Cd2Zn4S3Te3 (P3m1, #156)
functional: r2SCAN
a: 4.172 Å
unit-cell parameter c: 20.63 Å
mass per unit volume: 5.156 g cm⁻³
average nearest-neighbor distance ⟨d_NN⟩: 2.493 Å

CaAl2Te4 (P4/nbm), -0.5% biaxial strain in the (001) plane
functional: r2SCAN
a: 8.119 Å
unit-cell parameter c: 6.745 Å
mass per unit volume: 4.515 g cm⁻³
average nearest-neighbor distance ⟨d_NN⟩: 2.739 Å
minimum first-shell coordination distance d_min of Al: 2.620 Å
first-shell Al bond distance (max.): 2.647 Å

CsRbAuF6 (Cm, #8), +2% biaxial strain in the (010) plane
functional: r2SCAN
a: 11.16 Å
cell length b: 5.954 Å
mass per unit volume: 5.273 g cm⁻³
average nearest-neighbor distance ⟨d_NN⟩: 2.228 Å
out-of-plane strain ε_⊥ for the (010) orientation: -1.311 %

Pt5SnP (P4/mmm, #123)
functional: r2SCAN
a: 3.955 Å
unit-cell parameter c: 7.111 Å
mass per unit volume: 16.80 g cm⁻³
average nearest-neighbor distance ⟨d_NN⟩: 2.539 Å

HfMoS3Te (P3m1, #156), -0.8% biaxial strain in the (0001) plane
functional: r2SCAN+rVV10
a: 3.418 Å
unit-cell parameter c: 12.72 Å
mass per unit volume: 6.431 g cm⁻³
average nearest-neighbor distance ⟨d_NN⟩: 2.529 Å
minimum first-shell coordination distance d_min of S: 2.435 Å
first-shell S bond distance (max.): 2.537 Å

BaPdO3 (P63mc)
functional: r2SCAN
a: 5.720 Å
unit-cell parameter c: 5.327 Å
mass per unit volume: 6.419 g cm⁻³
average nearest-neighbor distance ⟨d_NN⟩: 2.163 Å
mean bond length at the Pd site for 6-fold coordination: 2.014 Å

Mg2Ni (C2/m, #12)
functional: r2SCAN
a: 4.349 Å
cell length b: 4.344 Å
unit-cell parameter c: 5.641 Å
mass per unit volume: 3.622 g cm⁻³
average nearest-neighbor distance ⟨d_NN⟩: 2.622 Å
mean bond length at the Ni site for 8-fold coordination: 2.623 Å
measured: Mg2Ni (hexagonal, P6222): density = 3.43 g/cm³ (calculated from unit cell)

Zr3S2Se4 (R3, #146), +2% uniaxial strain along [0001]
functional: r2SCAN+D3(BJ)
a: 6.483 Å
unit-cell parameter c: 18.62 Å
mass per unit volume: 4.806 g cm⁻³
average nearest-neighbor distance ⟨d_NN⟩: 2.618 Å
minimum first-shell coordination distance d_min of Se: 2.689 Å
first-shell Se bond distance (max.): 2.697 Å